Computed values

formula & system & functional & remark & result \\
\hline
reaction MoCp2Cl2* → MoCp2Cl* + Cl* on Mo(110) precovered with 6.8 Cl per nm² & 1.75 nm² cell & harmonic transition-state theory on rev-vdW-DF2 & this method missed its lab check on clean surfaces' barriers; an adsorbed state may be short-lived; no saddle, as the path falls straight to the products; may be too fast, as any rise to the separated fragments isn't counted & 200 °C forward rate constant, log10(k/s⁻¹) 9.9; 300 °C forward rate constant, log10(k/s⁻¹) 10.4; 400 °C forward rate constant, log10(k/s⁻¹) 10.7 \\
the reaction AlH3Cl* → AlH2Cl* + H* on Al-terminated Ni2Al3(10-11) & - & harmonic transition-state theory on optB88-vdW//rev-vdW-DF2 & the same calculation in rev-vdW-DF2 missed its lab check on barriers & 200 °C forward rate constant, log10(k/s⁻¹) 10.2; 300 °C forward rate constant, log10(k/s⁻¹) 10.9; 400 °C forward rate constant, log10(k/s⁻¹) 11.3; log10 k_b (s⁻¹ per site, unit coverages) at 300 °C 8.3 \\
H loss from SiH₂Cl₂* to give SiHCl₂* and H* on the Si-terminated (110) facet of Mo₃Si already carrying 8.9 Cl adatoms per nm² & 1.35 nm² cell & harmonic transition-state theory on rev-vdW-DF2 & this method missed its lab check on clean surfaces' barriers; it may split as it lands; the barrier may be too low, as DFT didn't follow the whole path & 200 °C forward rate constant, log10(k/s⁻¹) -9.3; 300 °C forward rate constant, log10(k/s⁻¹) -5.8; 400 °C forward rate constant, log10(k/s⁻¹) -3.4 \\
reaction Ru(Cp)* → Ru* + (Cp)* on Al/Ru-terminated RuAl(110) & - & harmonic transition-state theory on RPBE//rev-vdW-DF2 & a much lower path may exist; DFT didn't follow the whole path & 200 °C forward rate constant, log10(k/s⁻¹) -8.2; 300 °C forward rate constant, log10(k/s⁻¹) -4.6; 400 °C forward rate constant, log10(k/s⁻¹) -2.1; log10 k_b (s⁻¹ per site, unit coverages) at 300 °C 7.5 \\